DFT results

a freestanding (011)-oriented HfO₂ thin film 8 cation layers thick, cut from the ferroelectric orthorhombic Pca2_1 phase (P ∥ c, 4 H₂O(ads) per face, 37 Å² cell) was studied in r2SCAN+rVV10 (remark: this method missed its lab check; includes the effect of the field from its faces' net charge; rough, as the bare film leaves this phase), where its energy change from the bare film (per H2O taken up, negative if favorable) equals -1.212 eV.
Within HSE06 on r2SCAN+rVV10 geometries, a freestanding (001)-oriented ZrO₂ thin film 6 cation layers thick, cut from the ferroelectric orthorhombic Pca2_1 phase (polar axis: c, cell area: 27 Å², adsorbed H₂O: 3 per face, H⁺ moved from positive to negative face: 1) (remark: not checked against measurements; rough, as the bare film leaves this phase) is found to have an energy change from the bare film (per cell, taking up H2O, negative if favorable) of -6.089 eV.
Within PBEsol on r2SCAN+rVV10 geometries, a freestanding (011)-oriented Hf₀.₅Zr₀.₅O₂ thin film 8 cation layers thick, cut from the ferroelectric orthorhombic Pca2_1 phase (alternating hafnium and zirconium planes, polar direction c, 1 by 2 cell of area 75 Å² in which the positive face gains 1 F⁻ and the negative face has 1 O replaced by F) (remark: not checked against measurements; includes the effect of the field from its faces' net charge; rough, as the bare film leaves this phase) is found to have an energy change from the bare film (per pair of charges put on the faces, taking up HF and giving off H2O, negative if favorable) of -0.709 eV.